Computed values

[PBE] SnSSe, 2D slab: IP = 6.13 eV
[PBE0@PBE] ZnGeBr6, 2D slab: IP = 8.28 eV
[PBEsol] As6SSe4Te4, sheet, on the lattice of Sb6SSe4Te4 (remark: doubtful: a control may not isolate what it is meant to, or may not be quite as described): IP = 5.54 eV
[PBE] BiSb3S6, 2D slab (remark: doubtful): IP = 5.42 eV
[PBE+D3(BJ)] tin disulfide, 2D slab: IP = 6.74 eV
[PBEsol0] Bi6SSe4Te4, 2D slab (remark: doubtful): IP = 6.47 eV
[r²SCAN] MnBi2S4, 2D slab: IP = 5.77 eV
[LDA] arsenic triselenide, 2D slab: IP = 5.28 eV
[HSE06] indium monoselenide, 2D slab, εxx = +4%, other strain components zero, x ∥ shortest lattice vector: IP = 5.75 eV
[rev-vdW-DF2] ordered Sn0.5Ge0.5S, 2D slab: IP = 5.02 eV
[HSE06@PBE] ordered InTe0.25Se0.25S0.5, 2D slab, +1% in-plane uniaxial strain perpendicular to the shortest lattice vector (remark: doubtful): IP = 6.30 eV
[LDA] ordered InTe0.5Se0.5, 2D slab, -1% in-plane uniaxial strain perpendicular to the shortest lattice vector (remark: doubtful): IP = 5.35 eV
[HSE06] ZrSnS4, sheet: IP = 7.24 eV
[LDA] MoSeTe, 2D slab: IP = 5.24 eV
[HSE06+D3(BJ)] CdSnCl6, sheet: IP = 8.98 eV
[r2SCAN+SOC] gallium(II) sulfide, 2D slab: IP = 6.42 eV